DFT results

formula, space group, case, functional, remark, result
fcc gold, -, "substitutional Na atom, 1 in every 27 substituted", MACE-MPA-0 (machine-learned potential), -, energy of substitution -0.7 eV
Nb3Ir, Pm-3n, "V substituting for Ir, 1 in 8", optB88-vdW, doubtful: it includes the strain energy of another functional's geometry, energy of substitution 1.6 eV
trigonal tantalum tungsten molybdenum nitride TaW3Mo2N6, P3m1, "Cr dopant on a Mo site (site 1 of 2), doped with 25% chromium", HSE, "doubtful: differences from other cells or methods may come from unequal k-meshes, smearings or other settings", largest local magnetic moment (spin contribution) 1.980 Bohr magnetons
orthorhombic intermetallic CoZnSn, Ama2, "(100) surface, film thickness 10.3 Å", r2SCAN+rVV10, -, calculated electronic band gap 0.0 eV
In5GaP5As, Pmm2, "neutral P interstitial, 24-atom cell", HSE, -, calculated widest gap in the density of states around EF 0.948 eV; calculated highest occupied to lowest unoccupied eigenvalue gap 0.000 eV
tetragonal intermetallic Y3PdZn2, P4/mmm, "(110) surface, film thickness 5.0 Å", SG4, doubtful: it includes the strain energy of another functional's geometry, surface formation energy 1.2 J/m²
tetragonal intermetallic MgMo2Rh3, P4/mmm, -, r²SCAN, -, electronic DOS in a window of about ±0.4 eV centered on the Fermi energy 0.618 states/eV per atom
rhombohedral Mg3ZnGe2O8, R-3m, "Si dopant on a Ge site, 1 in every 4 substituted", DFT-LDA, doubtful: it includes the strain energy of another functional's geometry, energy of substitution -3.3 eV
Y2Pd5Cu5, Pmmm, "Zr substituting for Y (18-fold site), 1 in 4", PBEsol+DMFT, -, largest persistent d-electron local moment in the paramagnet 0.010 Bohr magnetons
rhombohedral ordered W0.6Mo0.4, R-3m, "(0001) surface, film thickness 4.5 Å", WC, doubtful, vacuum work function 3.5 eV
Ti2WCu, P4/mmm, "neutral Cu vacancy, 32-atom cell, from the pure elements", HSE, doubtful: it includes the strain energy of another functional's geometry, E_f 1.5 eV
orthorhombic Ga2Al2P3Sb, Amm2, "neutral missing Ga atom (next to 2 P and 2 Sb), relative to the pure elements, supercell of 32 atoms", rVV10, doubtful: it includes the strain energy of another functional's geometry, E_f 1.5 eV